Sc3Pd4Ag (R-3m), W substituting for Sc (8-fold site), 1 in 12 by r2SCAN meta-GGA -> DOS within ~0.4 eV of EF 0.588 states/eV per atom
In₃MnPt₁₂ (P4/mmm), Mg substitutional on In (site 1 of 2), 1 in 6 by DFT (PBEsol) -> DOS within ~0.4 eV of EF 0.713 states/eV per atom, spin polarization around the Fermi energy 13.63 %, total magnetization of the cell 7.717 μ_B, largest local magnetic moment (spin contribution) 3.669 μ_B
Nb2Sn4S6Se5Cl (P3m1), far pair by r²SCAN+D3(BJ) (remark: doubtful: the average over energy may be far from the value at the Fermi level itself, and can even change the other way) -> DOS within ~0.4 eV of EF 0.151 states/eV per atom
trivanadium silicide (Fm-3m) by DFT-LDA -> DOS within ~0.4 eV of EF 1.080 states/eV per atom